Computed values

* barium tungstate (BaWO4) [#11]: DFT (PBEsol) formation energy -2.65 eV per atom [measured: BaWO4 (I41/a): formation enthalpy -402 kcal/mol (298 K)]
* Mo3Ta2C2N3 [#156], Cr on the Mo site (site 1 of 3), 1 out of 12: MS-B86bl (remark: doubtful: it includes the strain energy of another functional's geometry) substitution energy 0.65 eV